Simulation summary

compound, case, theory, remark, binding energy (positive if bound) relative to 2 separate atoms of interstitial F 5.7 Å into the amorphous SiO2 (Fermi level at the VBM of β-Ga2O3) [eV], binding energy (positive if bound) relative to 2 separate atoms of interstitial F 5.7 Å into the amorphous SiO2 (Fermi level at mid-gap of β-Ga2O3) [eV], binding energy (positive if bound) relative to 2 separate atoms of interstitial F 5.7 Å into the amorphous SiO2 (Fermi level at the CBM of β-Ga2O3) [eV]
an O vacancy with added 2 F near the interface of amorphous SiO2 on β-Ga2O3(-201), 1.0 Å into the β-Ga2O3 from interface 1, r²SCAN, one site in one model; not checked against measurements, 0.39, 1.55, 1.08